{"compound": "HfFeGe", "space_group": "I4/mmm", "system": "(001) surface, 13.1 Å film", "method": "BEEF-vdW", "electron work function [eV]": 3.64}